DFT results

Experiment gives unstrained AlAs (F-43m) an electronic permittivity of 8.16 (300 K). With PBEsol, we obtain for zinc-blende AlAs (F-43m) (+0.75% biaxial strain in the (001) plane) a lowest zone-center optical phonon frequency (negative if imaginary) of 349.4 cm⁻¹ and an average ε∞ of 9.624.

Calculations on Cu7AuIn4 (P2/m) with MACE-MPA-0 (machine-learned potential) yield a lowest zone-center optical phonon frequency (negative if imaginary) of -46.23 cm⁻¹.

With PBEsol, we obtain for lanthanum yttrium oxide (C2/m) (-2% (001) biaxial strain) a directional harmonic mean hole mass ⟨1/mh*⟩⁻¹ of 1.859 mₑ, a strain energy of 10.54 meV atom⁻¹ and an average in-plane stress (tensile positive) of -5.640 GPa.

Calculations on Li2ZrTeO6 (R3) (-0.8% (0001) biaxial strain) with PBE yield a static εr of 21.6.

With PET-MAD-S 1.6 (machine-learned potential), we obtain for Mo2NbCN2 (Pm) a volume per atom of 11.2 Å³ per atom.

With PBE, we obtain for ordered Si1.5Ge1.5N4 (Pm) an effective mass of electrons of 0.44 mₑ.

Calculations on barium digermanate (P-1) with LDA yield a directional harmonic mean hole mass ⟨1/mh*⟩⁻¹ of 2.470 mₑ.

Calculations on CsPbBr2I (P4/mmm) (+1.6% (100) biaxial strain) with PBEsol yield a strain energy of 3.263 meV atom⁻¹ and an average in-plane stress (tensile positive) of 0.746 GPa.